Within r²SCAN, tetragonal CaCoIrB₂ in I4̄m2 is found to have a plasma frequency of 1.86 eV, a rms Fermi velocity of 3.61 ×10⁵ m/s, a resistivity times mean free path of 56.5 ×10⁻¹⁶ Ω m², a lowest plasma frequency of 1.47 eV, a highest plasma frequency of 2.03 eV and a resistivity times mean free path along best axis of 47.6 ×10⁻¹⁶ Ω m².
Ca4Rh7Sn6 in Im-3m was studied in r²SCAN, where its plasma frequency equals 2.87 eV, its rms Fermi velocity equals 4.26 ×10⁵ m/s and its resistivity times mean free path equals 26.6 ×10⁻¹⁶ Ω m².
La8RuAu2C in P-1 was studied in r²SCAN, where its plasma frequency equals 1.81 eV, its rms Fermi velocity equals 2.17 ×10⁵ m/s, its resistivity times mean free path equals 35.1 ×10⁻¹⁶ Ω m², its lowest plasma frequency equals 1.63 eV, its highest plasma frequency equals 2.00 eV and its resistivity times mean free path along best axis equals 29.3 ×10⁻¹⁶ Ω m².
Within r²SCAN, tetragonal TiNbPd₆ in P4/mmm is found to have a plasma frequency of 3.23 eV, a rms Fermi velocity of 2.72 ×10⁵ m/s, a resistivity times mean free path of 15.2 ×10⁻¹⁶ Ω m², a lowest plasma frequency of 3.22 eV, a highest plasma frequency of 3.24 eV and a resistivity times mean free path along best axis of 14.3 ×10⁻¹⁶ Ω m².